At the GGA-PBEsol level, InGa2N3 (space group P3m1) (remark: doubtful: it includes the strain energy of another functional's geometry) shows a formation energy of -0.34 eV/atom.
According to PET-OMat-S (machine-learned potential), CeNi4Cd (space group F-43m) (+0.75% uniaxial strain along [001]) has an energy relative to the unstrained cell of 0.270 meV/atom and a uniaxial stress, positive in tension of 0.782 GPa.
At the PET-OMat-S+D3(BJ) (machine-learned potential) level, Lu2ZnS4 (space group Fd-3m) shows a formation energy of -1.80 eV/atom.
According to GGA-PBEsol, cubic strontium titanate has a formation energy of -3.28 eV/atom. In the lab, it shows a formation enthalpy of -1672.4 kJ/mol, or -3.4666 eV/atom (298 K).
At the GGA-PBEsol level, BeCdHgSe3 (space group P3m1) shows a formation energy of -0.42 eV/atom.
At the PET-OMat-S (machine-learned potential) level, In2Sb2AlP5 (space group Cm) (remark: doubtful) shows a lowest optical phonon at the zone centre (negative if imaginary) of 39.34 cm⁻¹.
At the r²SCAN level, ScPb2NbO6 (space group Pmm2) shows a longest distance from O to its first shell of neighbours of 2.282 Å.
At the PET-OMAD-S+D3(BJ) (machine-learned potential) level, HfTi3O8 (space group P2) (+2% biaxial strain in the (001) plane) shows a volume of 10.7 Å³/atom.
At the PBE+U level, Cs4Mg3MnF12 (space group R-3m) shows a volume of 16.9 Å³/atom.
According to GGA-PBE, GaAlNAs (space group P3m1) has a formation energy of -0.21 eV/atom.
At the RPBE level, Ge3Si7 (space group Cm) (-2.4% uniaxial strain along [010]) (remark: doubtful: the gap is so narrow that the bands may be inverted) shows a hole mass (harmonic mean over directions) of 0.183 m_e.
According to GW (G0W0 from PBEsol), K2TaNbO6 (space group P4/mmm) has a theoretical smallest direct gap of 3.146 eV.